{"formula": "tetragonal Cs₃Mg₂H₇", "sg": "I4/mmm", "xc": "r2SCAN shifted to the HSE06 gap", "index of refraction at 589 nm for light polarized perpendicular to the c-axis": 1.92, "refractive index at 589 nm for light polarized along c": 1.91}
{"formula": "triclinic C₁₂H₁₂FNO₃", "sg": "P1̄", "xc": "r2SCAN+rVV10 shifted to the HSE06 gap", "real part of the refractive index at 589 nm with the electric field 33° off the b axis": 1.52, "refractive index n at 33° from [100] (λ = 589 nm)": 1.86, "refractive index n at 57° from [100] (λ = 589 nm)": 2.27}
{"formula": "trigonal KPbMnBr₆", "sg": "P3̄1c", "xc": "r2SCAN+U+rVV10 shifted to the HSE06 gap", "index of refraction at 589 nm for light polarized perpendicular to the c-axis": 2.00, "refractive index at 589 nm for light polarized along c": 1.99}
{"formula": "hexagonal NaCaBi", "sg": "P6̄2m", "xc": "r2SCAN+rVV10 shifted to the HSE06 gap", "index of refraction at 589 nm for light polarized perpendicular to the c-axis": 4.91, "refractive index at 589 nm for light polarized along c": 3.90}
{"formula": "BiAlV2O8", "sg": "P-3m1", "xc": "r2SCAN shifted to the HSE06 gap with spin–orbit coupling", "index of refraction at 589 nm for light polarized perpendicular to the c-axis": 2.20, "refractive index at 589 nm for light polarized along c": 2.27}
{"formula": "trigonal Al₂Se₃", "sg": "P3m1", "xc": "r2SCAN+rVV10 shifted to the HSE06 gap", "index of refraction at 589 nm for light polarized perpendicular to the c-axis": 2.64, "refractive index at 589 nm for light polarized along c": 2.74}
{"formula": "tetragonal Tl₃BeF₅", "sg": "I4/mcm", "xc": "r2SCAN shifted to the HSE06 gap", "index of refraction at 589 nm for light polarized perpendicular to the c-axis": 1.92, "refractive index at 589 nm for light polarized along c": 1.90}
{"formula": "triclinic Lu₄Zr₃O₁₂", "sg": "P1̄", "xc": "r2SCAN shifted to the HSE06 gap", "n(589 nm) at 43° from c": 2.01, "real part of the refractive index at 589 nm with the electric field 36° off the b axis": 2.04, "n(589 nm) at 50° from c": 2.06}
{"formula": "tetragonal LiGaPo₂", "sg": "I4̄2d", "xc": "r2SCAN+rVV10 shifted to the HSE06 gap", "index of refraction at 589 nm for light polarized perpendicular to the c-axis": 3.68, "refractive index at 589 nm for light polarized along c": 3.88}
{"formula": "rhombohedral Ca₃IrO₆", "sg": "R3̄", "xc": "r2SCAN shifted to the HSE06 gap", "index of refraction at 589 nm for light polarized perpendicular to the c-axis": 2.56, "refractive index at 589 nm for light polarized along c": 2.40}
{"formula": "orthorhombic Na₄AgVCl₈", "sg": "Cmmm", "xc": "r2SCAN+U+rVV10 shifted to the HSE06 gap", "index of refraction along a at a wavelength of 589 nm": 1.73, "refractive index for 589 nm light polarised parallel to the b-axis": 1.71, "refractive index at 589 nm for light polarized along c": 2.17}
{"formula": "monoclinic NaPtF₅", "sg": "C2/c", "xc": "r2SCAN shifted to the HSE06 gap", "refractive index at 589 nm nearly normal to the bc plane": 1.64, "refractive index for 589 nm light polarised parallel to the b-axis": 1.66, "n(589 nm) at 5° from c": 1.75}
{"formula": "orthorhombic RbAuUSe₃", "sg": "Cmcm", "xc": "r2SCAN+rVV10 shifted to the HSE06 gap", "index of refraction along a at a wavelength of 589 nm": 2.86, "refractive index for 589 nm light polarised parallel to the b-axis": 2.47, "refractive index at 589 nm for light polarized along c": 3.21}
{"formula": "monoclinic Na₂TmSbTe₄", "sg": "P2/m", "xc": "r2SCAN+rVV10 shifted to the HSE06 gap", "refractive index n for 589 nm light polarised almost normal to the a–b plane": 3.61, "refractive index n at 4° from [100] (λ = 589 nm)": 4.88, "refractive index for 589 nm light polarised parallel to the b-axis": 5.07}
{"formula": "La5NiRe3O16", "sg": "P-1", "xc": "r2SCAN+U shifted to the HSE06 gap", "real part of the refractive index at 589 nm with the electric field 52° off the b axis": 2.00, "n(589 nm) at 40° from c": 2.88, "real part of the refractive index at 589 nm with the electric field 38° off the b axis": 2.92}
{"formula": "orthorhombic CuF₂", "sg": "Pbca", "xc": "r2SCAN shifted to the HSE06 gap", "index of refraction along a at a wavelength of 589 nm": 1.68, "refractive index for 589 nm light polarised parallel to the b-axis": 1.73, "refractive index at 589 nm for light polarized along c": 1.56}
{"formula": "RbOH·H2O", "sg": "Cmc21", "xc": "r2SCAN shifted to the HSE06 gap", "index of refraction along a at a wavelength of 589 nm": 1.55, "refractive index for 589 nm light polarised parallel to the b-axis": 1.52, "refractive index at 589 nm for light polarized along c": 1.51}
{"formula": "rhombohedral HfHSeI", "sg": "R3m", "xc": "r2SCAN+rVV10 shifted to the HSE06 gap", "index of refraction at 589 nm for light polarized perpendicular to the c-axis": 3.10, "refractive index at 589 nm for light polarized along c": 2.89}
{"formula": "AgBiP2Se6", "sg": "R-3", "xc": "r2SCAN shifted to the HSE06 gap with spin–orbit coupling", "index of refraction at 589 nm for light polarized perpendicular to the c-axis": 4.37, "refractive index at 589 nm for light polarized along c": 3.39}
{"formula": "orthorhombic Tl₃PaS₄", "sg": "Cmmm", "xc": "r2SCAN shifted to the HSE06 gap with spin–orbit coupling", "index of refraction along a at a wavelength of 589 nm": 3.10, "refractive index for 589 nm light polarised parallel to the b-axis": 3.27, "refractive index at 589 nm for light polarized along c": 3.07}
{"formula": "K2AgPbF8", "sg": "P-1", "xc": "r2SCAN shifted to the HSE06 gap", "real part of the refractive index at 589 nm with the electric field 45° off the b axis": 1.46, "n(589 nm) at 20° from c": 1.56, "real part of the refractive index at 589 nm with the electric field 47° off the b axis": 1.61}
{"formula": "monoclinic C₁₈H₁₆BNO₄", "sg": "Cc", "xc": "r2SCAN+rVV10 shifted to the HSE06 gap", "refractive index n at 31° from [100] (λ = 589 nm)": 1.67, "refractive index for 589 nm light polarised parallel to the b-axis": 1.85, "n(589 nm) at 30° from c": 1.91}
{"formula": "hexagonal CmCd₃P₃", "sg": "P6₃/mmc", "xc": "r2SCAN shifted to the HSE06 gap", "index of refraction at 589 nm for light polarized perpendicular to the c-axis": 4.41, "refractive index at 589 nm for light polarized along c": 4.25}
{"formula": "rhombohedral Cu₃NbSeS₃", "sg": "R3m", "xc": "r2SCAN shifted to the HSE06 gap", "index of refraction at 589 nm for light polarized perpendicular to the c-axis": 2.78, "refractive index at 589 nm for light polarized along c": 2.83}
{"formula": "monoclinic CdTcO₄", "sg": "C2/c", "xc": "r2SCAN shifted to the HSE06 gap", "refractive index for 589 nm light polarised parallel to the b-axis": 2.80, "refractive index at 589 nm nearly normal to the bc plane": 2.82, "n(589 nm) at 5° from c": 3.19}
{"formula": "trigonal KPbCeCl₆", "sg": "P3̄1c", "xc": "r2SCAN+U shifted to the HSE06 gap", "index of refraction at 589 nm for light polarized perpendicular to the c-axis": 1.66, "refractive index at 589 nm for light polarized along c": 1.62}
{"formula": "monoclinic C₁₅H₁₃N₃", "sg": "P2₁", "xc": "r2SCAN+rVV10 shifted to the HSE06 gap", "refractive index n at 19° from [100] (λ = 589 nm)": 1.75, "refractive index for 589 nm light polarised parallel to the b-axis": 1.89, "n(589 nm) at 29° from c": 1.92}
{"formula": "MnAs3O9", "sg": "C2221", "xc": "r2SCAN+U shifted to the HSE06 gap", "index of refraction along a at a wavelength of 589 nm": 2.11, "refractive index for 589 nm light polarised parallel to the b-axis": 2.14, "refractive index at 589 nm for light polarized along c": 1.88}
{"formula": "orthorhombic ZnSe₂O₅", "sg": "Pbcn", "xc": "r2SCAN shifted to the HSE06 gap", "index of refraction along a at a wavelength of 589 nm": 2.03, "refractive index for 589 nm light polarised parallel to the b-axis": 2.07, "refractive index at 589 nm for light polarized along c": 1.99}
{"formula": "monoclinic RhSbSe₄", "sg": "C2/m", "xc": "r2SCAN+rVV10 shifted to the HSE06 gap", "refractive index at 589 nm normal to the bc plane": 3.80, "refractive index for 589 nm light polarised parallel to the b-axis": 4.33, "refractive index at 589 nm for light polarized along c": 5.16}
{"formula": "MgCo2V2O8", "sg": "Pm", "xc": "r2SCAN+U shifted to the HSE06 gap", "refractive index for 589 nm light polarised parallel to the b-axis": 2.15, "n(589 nm) at 54° from c": 2.16, "refractive index n at 31° from [100] (λ = 589 nm)": 2.23}
{"formula": "trigonal BiCoSeO₆", "sg": "P3̄1c", "xc": "r2SCAN+U shifted to the HSE06 gap", "index of refraction at 589 nm for light polarized perpendicular to the c-axis": 2.43, "refractive index at 589 nm for light polarized along c": 2.38}